First-principles data

With DFT-PBEsol, we obtain for ZrSnO4 (space group Cmmm, orthorhombic) (at the lattice parameters of GeSnO4) (remark: without LO-TO splitting) a top optical phonon of 937 cm-1.
Calculations on CoAg3 (space group R-3m, rhombohedral) with MACE-MPA-0 (machine-learned potential) (remark: without LO-TO splitting) yield a top optical phonon of 181 cm-1.
With GFN1-xTB (tight binding), we obtain for a two-dimensional crystal of zirconium disulphide (in-plane ε_xx = ε_yy = +0.75%) (remark: without LO-TO splitting) a top optical phonon of 277 cm-1.
With PET-MAD-S 1.6+D3(BJ) (machine-learned potential), we obtain for Al2PSb (space group P3m1, trigonal) (remark: without LO-TO splitting) a top optical phonon of 412 cm-1.